- TiWRu2 [P4/mmm]: PBE energy of formation -0.3 eV per atom